Calculated properties

* tetragonal scheelite VBiO4, native vanadium interstitial: r²SCAN with HSE06 band edges number of unpaired electrons in the +5 charge state 0.00, number of unpaired electrons in the +4 charge state 1, number of unpaired electrons in the +3 charge state 2, number of unpaired electrons in the +2 charge state 3, number of unpaired electrons in the +1 charge state 2, number of unpaired electrons in the 0 charge state 3
* orthorhombic TiBaO3 [C222_1], Ti-site vacancy, 8c (0.02, 0.33, 0.85): r²SCAN with HSE06 band edges (remark: further charges may be stable) number of unpaired electrons in the +2 charge state 0.00, number of unpaired electrons in the +1 charge state 1, number of unpaired electrons in the 0 charge state 0.00, number of unpaired electrons in the -4 charge state 0.00